- alpha-cristobalite SiO2 (101) surface carrying 4.9 × 10¹⁴ single silanols/cm², band of the Si-O stretch of OH bonded to Si (mixed with the bend of OH bonded to Si; motion of the slab's own bonds; the lower in wavenumber of 2 such; 2 modes per cell) at the reacting site after the step La-O-H* + HfCl4 → La-O-HfCl3* + HCl (earlier: LaCp3 binds at O-H and loses Cp as CpH, then H2O replaces the grafted group's Cp with OH, releasing CpH (twice)), 1.6 nm² supercell: rev-vdW-DF2 (remark: not checked against measurements; the product may have lower forms) surface-normal component of the infrared intensity per cell 190 km/mol